{"compound": "gas-phase reaction GeH3Et → GeH2 + C2H6", "method": "CCSD(T)//PBE0-D3(BJ)", "remark": "the same calculation in ωB97M-V missed its lab check", "ΔH‡ (298 K), one step [kJ/mol]": 239.3}